| Compound | Method | Remark | Height of the Se atom above the sheet's outer atomic plane (charge 0) [Å] | Bader charge of the Se atom (charge 0) [e] | Net spin moment (charge -1) [μB] | Distance from the Se atom to its nearest neighbour, S (charge -1) [Å] | Height of the Se atom above the sheet's outer atomic plane (charge -1) [Å] | Bader charge of the Se atom (charge -1) [e] |
|---|---|---|---|---|---|---|---|---|
| isolated selenium adatom on an unsupported 2H-WS2 monolayer | HSE06 hybrid DFT | such sites, shapes and spins missed their lab check | 2.06 | -0.08 | 1 | 2.17 | 2.22 | -0.29 |